Calculated properties

unsupported (10-10) slab of corundum-type α-Ga2O3 (space group R-3c) containing 10 cation layers, top and bottom surfaces each with 7 H2O added per 67 Å², Miller indices of the 5.0 × 5.0 × 13.4 Å cell by r2SCAN+rVV10 (remark: not checked against measurements; some molecules are loosely bound and turn easily; sensitive to the arrangement of H) => mean bond length in cation plane 7 from the higher-E_vac surface 1.983 angstrom, mean bond length in cation plane 8 from the higher-E_vac surface 1.983 angstrom, mean bond length in cation plane 9 from the higher-E_vac surface 1.978 angstrom, mean bond length in cation plane 10 from the higher-E_vac surface 1.975 angstrom
a free-standing (011) film of 8 cation layers cut from non-polar orthorhombic (Pbcn) Hf0.5Zr0.5O2, indexed on a 4.9 × 5.7 × 5.2 Å cell, Hf and Zr in alternate planes, with 3 H2O taken up on each face per 38 Å² cell by r2SCAN+rVV10 (remark: not checked against measurements; sensitive to the arrangement of H) => mean bond length in cation plane 7 from the higher-E_vac surface 2.089 angstrom, mean bond length in cation plane 8 from the higher-E_vac surface 2.085 angstrom